Simulation summary

ωB97X-D3(BJ) gives gaseous V(NHMe)4⁻ (triplet, anion of: tetrakis(methylamido)vanadium) a Hirshfeld charge on V of 0.35 e, a Hirshfeld charge on each methylamido ligand of -0.34 e, a Hirshfeld spin on V of 1.80 and a Hirshfeld spin population on each methylamido ligand of 0.05. ωB97X-D3(BJ) gives gaseous VPhCl3⁺ (singlet, cation of: trichloro(phenyl)vanadium) a Hirshfeld charge on V of 0.44 e, a Hirshfeld fragment charge, C6H5 of 0.37 e, an algebraically smallest Hirshfeld charge of an individual chlorine atom of 0.05 e and a most positive Hirshfeld charge on a single Cl atom of 0.08 e.